First-principles data

Formula  Symmetry  Case  Functional  E_vac − EF [eV]
Hf12N13  R-3  (31-42) surface  r2SCAN  2.10
NaGa3Ge(101) surface  P4/mmm, No. 123  -  r2SCAN  3.09
WAlCN(10-10) surface  P63mc, No. 186  -  r2SCAN  4.06
Zr5Ge3Te(110) surface  Cmcm, No. 63  -  r2SCAN  4.09